{"formula": "monoclinic TeBr", "sg": "C2/m", "case": "+2.25% shear strain between [010] and [100]", "xc": "r2SCAN+D3(BJ)", "energy difference ΔE with respect to the unstrained lattice [meV atom⁻¹]": 0.710, "shear stress [GPa]": 0.300}
{"formula": "orthorhombic Ta3Re4Si", "sg": "Pmmm", "xc": "hybrid DFT (HSE06)", "calculated Eg [eV]": 0.00}
{"formula": "CoWAs2", "sg": "P63/mmc", "case": "on the lattice of CoWP2", "xc": "hybrid DFT (HSE06)", "DOS near EF (about ±0.2 eV) [states/eV per atom]": 0.317}
{"formula": "cubic LiCu3", "sg": "Pm-3m", "case": "on the lattice of AuCu3", "xc": "DFT (r2SCAN)", "compression modulus [GPa]": 54}